DFT results

| compound | symmetry | system | functional | cell volume per atom [A^3/atom] |
|---|---|---|---|---|
| silver magnesium aluminum telluride (AgMg2AlTe4) | I-42m | pressurized to 1.5 GPa | r²SCAN | 31 |
| rhodium aluminum bromide (RhAlBr6) | C2 | - | HSE06+D3 | 27 |